Simulation summary

[r²SCAN] Fe2 Ir3 Pt3 Rh1 in Cm, no. 8 (remark: not the ground state; doubtful: it includes the strain energy of another functional's geometry): ΔE_mix vs. C2/m Fe2Ir4Pt3 and C2/m Fe2Rh4Pt3 = -3.823 meV per atom